Simulation summary

1. an O vacancy near the interface of amorphous La2O3 on amorphous HfO2, 2.3 Å into the amorphous La2O3 from interface 1, at a site bonded to 4 La: TASK (remark: one site in one model; a metastable level in HSE06; includes a wider rearrangement of the stack; a lower structure may be missing; the same calculation in HSE06 missed its lab check) (+2/+1) charge transition level above the a-La2O3 VBM 3.43 eV